A neutral vacancy on the C sublattice in NiPtY2C (No. 123) (periodic cell with 30 atoms) was studied in LDA, where its density of electronic states g(E) within roughly 0.4 eV on either side of the Fermi level equals 0.566 states/eV per atom.
Within HSE06, Sc incorporated on the Ta sublattice (next to 4 Nb and 4 Ta) in ordered Ta0.6Nb0.4 (No. 139) (1 in every 15 substituted) is found to have a density of electronic states g(E) within roughly 0.4 eV on either side of the Fermi level of 1.085 states/eV per atom.